crystal  space group  system  method  result  lab value
Sr3GeO  Pnma  wavelength: 589  HSE06 with independent particles  absorption coefficient at 589 nm on HSE06's bands 22.83 per μm; electronic permittivity by independent particles on HSE06's bands 10.60  -
potassium tantalate  Pm-3m  wavelength: 589  HSE06 with independent particles  absorption coefficient at 589 nm on HSE06's bands 0 per μm; electronic permittivity by independent particles on HSE06's bands 4.21; Abbe number on HSE06's bands 23.7  electronic permittivity = 4.592